Calculated properties

Within AM05, a cadmium dopant on a lead site in Ba3ScPb2O9 in No. 164 (1 in every 4 substituted) is found to have a mean density of states in a window of roughly ±0.4 eV centred on EF of 0.735 states/eV per atom.